| Formula | Space group | System | Theory | Remark | Formation energy [eV] |
|---|---|---|---|---|---|
| POF | P2₁ | neutral vacant O site (Va_O), vs. pure elements, 36 atoms/cell | r2SCAN+D3(BJ) | - | 4.05 |
| Mg3Cd3STe5 | P3m1 | neutral Cd interstitial, 48-atom cell, from the pure elements | HSE | doubtful: it includes the strain energy of another functional's geometry | 1.79 |
| MnCuSeTe | Cm | neutral Mn-on-Cu antisite defect (Mn_Cu), vs. pure elements, 32 atoms/cell | HSE | doubtful: it includes the strain energy of another functional's geometry | -0.90 |
| ZrHf₂Sc₂ | R3̄m | neutral Zr-on-Sc antisite defect (Zr_Sc), vs. pure elements, 35 atoms/cell | r²SCAN | - | -0.08 |